[SevenNet-l3i5 (machine-learned potential)] W2V2Ge3Si5 [P4mm]: bulk modulus = 220 GPa
[TASK] Zn₂Sc₃InO₈ [R3̄m, No. 166], fixed Zn₂Al₃InO₈ cell: theoretical smallest direct gap = 4.527 eV